DFT results

With r2SCAN, we obtain for rhombohedral Na$_{3}$Cr$_{3}$SiS$_{8}$ (#166) a conduction-band effective mass of 0.89 m_e. Calculations on pseudocubic Si$_{3}$P$_{4}$ (#215) with HSE06 yield a theoretical minimum direct band gap of 1.09 eV and a theoretical energy gap including spin-orbit interaction of 1.00 eV.